DFT results

When the reaction GaCl3 → GaCl2* + Cl* at a full inhibitor layer of (dimethylamino)trimethylsilane (bound by SiMe3(NMe2) → SiC5H14N* + ½ H2; 2.0 per nm²) on pristine Mo(110) (1.54 nm² cell, gas at 10 Pa) is calculated with transition-state theory on rev-vdW-DF2//r2SCAN+rVV10 (remark: not checked against measurements; a lower path may exist; from a constrained structure, not a true saddle; other bonds change too; the inhibitors move aside, over an unknown barrier; the top may be a constrained point on the way into the layer; with estimated vibrations), the log10 of the net rate per site in s⁻¹, ignoring competing reactions (150 °C) is -7.8, the log10 of the net rate per site in s⁻¹, ignoring competing reactions (250 °C) is -3.8 and the log10 of the net rate per site in s⁻¹, ignoring competing reactions (350 °C) is -1.0.

We ran rev-vdW-DF2 on a single Ta dopant replacing a host atom 4.5 Å under the Pd(111) surface and found that its height of Ta above the clean surface's top atoms is -4.48 Å, its displacement of Ta from the lattice site is 0.03 Å, its distance from Ta to the nearest Pd is 2.71 Å, its Bader charge of Ta is 1.57 e and its largest displacement of a host atom is 0.04 Å.

We ran r²SCAN on SiO2 [P3_121] (α-quartz structure, in tension along [10-11], other stresses relaxed) (remark: the indices depend on the axes' setting, which may be turned 180° about c from the usual one) and found that its volume change (at 27.5% tensile strain) is 9.2 %, its volume change (at 30% tensile strain) is 10.1 %, its volume change (at 32.5% tensile strain) is 11.5 %, its volume change (at 35% tensile strain) is 12.6 % and its volume change (at 37.5% tensile strain) is 14.6 %.

When fcc Cu symmetric tilt Σ5 (210)/[001] GB with Pb solute (one solute atom per 0.86 nm²) is calculated with PBEsol (remark: the same calculation in r2SCAN missed its lab check), the segregation energy from a substitutional site in bulk Cu (negative if bound) (most stable site) is -1.19 eV.

We ran ωB97M-V//r2SCAN+rVV10 on the reaction La* + WF6(g) → [1 W in La's place, with 3 F adsorbed]* + LaF3(g) at a top La atom (originally bonded to 6 O) on clean (0001) face of hexagonal-phase La2O3 (1.20 nm² cell) (remark: not checked against measurements) and found that its reaction energy of the conversion is -3.85 eV.

We ran HISS on the H interstitial adjacent to C replacing O in m-HfO2 (on the O site with 3 Hf neighbours at a mean 2.08 Å, net spin 0 μB at charge +3 and 1 μB at charge +2, in a metastable form at charge +3) (remark: it has rearranged away from the named sites; one charge is never the lowest (negative U); such values missed their lab check) and found that its vertical photoionization energy (electron release from charge +2) is 6.00 eV.

When an In atom (bonded to 5 O; 3.53 Å from the defect) at an O vacancy (charge 0; the missing O was bonded to 3 In; nearest metals In at 1.5 Å, In at 1.9 Å, In at 2.6 Å, In at 3.0 Å and In at 3.5 Å) in amorphous multicomponent oxide with In, Ga and Zn cations in a mole ratio of 10:1:1 is calculated with r²SCAN (remark: such values missed their lab check, which had only other elements; a learned potential made the glass), the quadrupole coupling C_Q of ¹¹⁵In is -268 MHz and the field-gradient asymmetry η is 0.25.

We ran PBEsol on r2SCAN+rVV10 geometries on (Mg, La) co-substituted perovskite SrTiO3 (1 Mg on Ti sites and 2 La on Sr sites per 8 formula units) (lowest arrangement found, stress-free, space group P1, pseudocubic axes a ≤ b ≤ c) (remark: this method missed its lab check) and found that its optical permittivity along a is 5.89, its optical permittivity along b is 5.85 and its optical permittivity along c is 5.88.

When the gas-phase dissociation ZnEt(OSiH3) → Zn(OSiH3) + C2H5 is calculated with ωB97M-V//ωB97X-D3(BJ) (remark: not checked against measurements), the bond dissociation energy at 0 K is 3.02 eV.

We ran r2SCAN+rVV10 on SiMe3Cl adsorbed on Ir(111), with a quarter layer of O in fcc hollows (2×2) (coverage 0.98 per nm², intact) (remark: at best metastable, as a reacted form is lower in r2SCAN+rVV10) and found that its net Bader charge on the adsorbate is 0.14 e and its work function change on adsorption is -1.31 eV.

When single In adatom on a freestanding 1T-PtSe2 monolayer is calculated with r2SCAN+rVV10 (remark: not checked against measurements), the binding energy of the free neutral atom to the sheet (positive if bound) is 1.78 eV.

We ran rev-vdW-DF2 on Mo(NH3)(CO)* decomposition to Mo(NH2)(CO)* + H* over Mo/N-terminated β-Mo2N(001) and found that its N-H distance in the transition state (breaking bond) is 1.37 Å, its magnitude of the transition state's imaginary frequency (rigid slab) is 1178 cm-1, its net Bader charge on the adsorbate in the transition state is -0.67 e and its zero-point correction to the forward barrier is -0.20 eV.

When a free-standing (110) film of 6 cation layers cut from tetragonal (P42/nmc) ZrO2 (indexed on a 3.6 × 3.6 × 5.2 Å cell, with 2 H2O taken up on each face per 26 Å² cell) is calculated with one-shot HSE06 on r2SCAN+rVV10 orbitals and geometries (remark: not checked against measurements; sensitive to the arrangement of H), the change in ionisation energy from the bare film (from the bulk band edge, mean of both faces) is -2.01 eV.

When the reaction SiMe(NMe2)3 → SiMe(NMe2)2* + NMe2* (SiMe(NMe2)3 = tris(dimethylamino)(methyl)silane) on pristine W(110) (1.13 nm² cell, gas at 10 Pa) is calculated with transition-state theory on rev-vdW-DF2//r2SCAN+rVV10 (remark: this method missed its lab check on sticking probabilities), the log10 of the rate constant of the reaction from the adsorbed state in s⁻¹ (250 °C) is 12.6, the log10 of the reverse rate constant in s⁻¹ (250 °C) is -5.2 and the log10 of the reaction probability per collision (250 °C) is 0.0.

We ran LAK ΔSCF on r2SCAN geometries on a Si atom (bonded to 5 O at 1.71 to 1.90 Å and 1 N at 1.98 Å; bonded to the added O; 2.1 Å into the amorphous SiO2 from the electrode's outer plane) at interstitial O (2.0 Å into the amorphous SiO2 from the electrode's outer plane) in a stack of TiN(001)/a-SiO2/TiN(001) (+1.7 O/nm²) (remark: atoms' shifts narrowly missed their lab check; one small model of the interface; the oxide's binding energies are probably too high) and found that its core-level Si 2p binding energy (from the Fermi level, calibrated to one measured line) is 103.23 eV.

When AlEt3 adsorbed on bare anatase TiO2(101) (coverage 0.86 per nm², intact) is calculated with RPBE-D3//r2SCAN+rVV10 (remark: not checked against measurements; counts from the monomer, though the vapour can be largely dimers; at best metastable, as a reacted form is lower in r2SCAN+rVV10), the adsorption energy (negative if bound) is -1.77 eV.

When the reaction Ru(acac)2(CO)2* → Ru(CH3C(O)CC(CH3)O)(acac)(CO)2* + H* on Ru/Si-terminated CsCl-type RuSi(110) (acac: acetylacetonate) is calculated with harmonic transition-state theory on optB88-vdW//rev-vdW-DF2 (remark: the same calculation in rev-vdW-DF2 missed its lab check on barriers), the log10 of the forward rate constant in s⁻¹ (200 °C) is 2.2, the log10 of the forward rate constant in s⁻¹ (300 °C) is 3.9, the log10 of the forward rate constant in s⁻¹ (400 °C) is 5.1, the log10 of the backward rate constant in s⁻¹ (300 °C, per site at unit coverages) is -4.6 and the log10 of the reaction probability per collision from the gas (300 °C) is -7.8.

When gaseous IrO(C2H4)Cp is calculated with r2SCAN-D4//ωB97X-D3(BJ), the energy of the triplet relative to the singlet is -0.9 kJ/mol.

We ran LAK on r2SCAN geometries on F-43m InP containing 6.1×10²⁰ cm⁻³ of Ge_P defects (3.12% of P sites) (periodic array of neutral dopants, at the undoped r2SCAN+rVV10 lattice, no spin-orbit coupling) (remark: the same calculation in HSE06 missed its lab check) and found that its calculated change in the band gap (undoped host with as many holes in jellium) is 0.009 eV, its rise of the absorption edge (undoped host with as many holes in jellium) is 0.324 eV, its optical effective mass (undoped host with as many holes in jellium) is 0.554 m_e and its unscreened plasma energy (undoped host with as many holes in jellium) is 1.24 eV.

We ran HISS on C replacing O in monoclinic Ga2O3 (on the O site with 3 Ga neighbours at a mean 1.91 Å, net spin 1 μB at charge +3 and 0 μB at charge +2, in a metastable form at charge +3) (remark: it has rearranged away from the named sites; one charge is never the lowest (negative U)) and found that its mass-weighted displacement ΔQ between the charge states (+3/+2) is 2.99 amu^½ Å and its largest displacement of an atom between the charge states (+3/+2) is 0.19 Å.

When the reaction CH3NCH* → CH3N* + CH* on Si/Ti-terminated C54-TiSi2(131) (axes a < b < c) is calculated with rev-vdW-DF2 (remark: not checked against measurements), the reaction energy (each species adsorbed separately) is -0.86 eV.

We ran r²SCAN on wurtzite-structure GaN containing 16.7 at.% zinc and 16.7 at.% germanium relative to total cations (stress-free, one quasi-random Ga32Zn8Ge8N48 cell) (remark: not checked against measurements) and found that its lattice constant a is 3.188 Å and its lattice constant c is 5.195 Å.

When the aqueous cleavage of the Si-Si bond of SiH2(OH)-SiH2OH (a cluster model of silicon) by HF2⁻ (3 further explicit waters, etchant at 1 mol/L, associative path) is calculated with r2SCAN-D4/SMD//B3LYP-D4 (remark: this method missed its lab check; in ωB97M-V/SMD it lies below a neighboring minimum, so is no barrier from that side), the Gibbs energy of the third transition state relative to the separated reactants (2 H transfers, 25 °C) is 40.6 kJ/mol.

When the gas-phase dissociative ionization e⁻ + CF3CHFCF3 → i-C3F7⁺ + H + 2 e⁻ (parent molecule: 1,1,1,2,3,3,3-heptafluoropropane) is calculated with PBE0-D3(BJ)//ωB97X-D3(BJ), the thermochemical threshold energy at 0 K is 14.18 eV.

When Mg on Zn's site next to interstitial O in InGaZnO4 [P2/m] (Ga and Zn ordered in rows, charge +2, atom: In with 6 O at 2.06 to 2.37 Å, 2.3 Å from the defect) is calculated with PBEsol ΔSCF on r2SCAN geometries (remark: such values missed their lab check, which had only other elements), the core-level In 3d binding-energy shift (relative to the same site in the perfect crystal) is 0.84 eV and the core-level In 3d binding-energy shift (relative to the mean over In's sites in the perfect crystal) is 0.82 eV.

When the dissociation of an isolated SbOBr2 molecule into SbBr2 and O⁻ upon capture of a free electron is calculated with PBE0-D3(BJ)//ωB97X-D3(BJ) (remark: not checked against measurements), the thermochemical threshold energy at 0 K is 1.53 eV.

When N(CH3)3 adlayer on the Al-terminated Al3Ti (110) facet (1.4 nm² cell) is calculated with rev-vdW-DF2, the work function (0.7 per nm²) is 3.49 eV, the mean Bader charge per adsorbate (0.7 per nm²) is -0.11 e, the work function (1.4 per nm²) is 2.90 eV, the mean Bader charge per adsorbate (1.4 per nm²) is -0.13 e, the work function (2.1 per nm²) is 2.47 eV and the mean Bader charge per adsorbate (2.1 per nm²) is -0.14 e.

We ran HSE06 on wurtzite-structure AlN containing 8.33 at.% magnesium and 4.17 at.% vanadium relative to total cations (stress-free, one quasi-random Al42Mg4V2N48 cell) (remark: not checked against measurements) and found that its lattice constant a is 3.129 Å and its lattice constant c is 4.985 Å.

We ran ωB97M-V//ωB97X-D3(BJ) on the gas-phase dissociative ionization e⁻ + SeH(OiPr) → SeH⁺ + OiPr + 2 e⁻ (remark: not checked against measurements) and found that its thermochemical threshold energy at 0 K is 11.93 eV.

When an adlayer of CO on Rh(211) (1.07 nm² cell) is calculated with r2SCAN+rVV10//rev-vdW-DF2 (remark: the slab's lower magnetic state isn't used), the mean adsorption energy per adsorbate (negative if bound) (0.9 per nm²) is -2.37 eV, the mean adsorption energy per adsorbate (negative if bound) (5.6 per nm²) is -2.33 eV, the mean adsorption energy per adsorbate (negative if bound) (7.5 per nm²) is -2.27 eV, the mean adsorption energy per adsorbate (negative if bound) (9.4 per nm²) is -2.21 eV, the mean adsorption energy per adsorbate (negative if bound) (11.2 per nm²) is -2.13 eV and the mean adsorption energy per adsorbate (negative if bound) (13.1 per nm²) is -1.96 eV.

When the gas-phase reaction SiH2F2 → SiHF2 + H is calculated with r2SCAN-D4//PBE0-D3(BJ) (remark: not checked against measurements), the reaction enthalpy at 298 K is 382.0 kJ/mol.

When ZrO2 with the monoclinic P21/c structure, Gd acceptors on 6.25% of the cation sublattice, O-site vacancies (1.56%) providing charge compensation (clamped to the polar phase's (001) plane at +1% biaxial strain, in its own lowest orientation, one quasi-random Zr30Gd2O63 cell) is calculated with r²SCAN (remark: not checked against measurements), the energy relative to the polar Pca21 film is -35.0 meV per formula unit.